First-principles data

alpha-BeO, As-for-Be substitution (As_Be) by r²SCAN -> nearest-neighbor As-Be distance (charge state -5) 2.17 Å, off-center distance of the As dopant, charge state -5 0.35 Å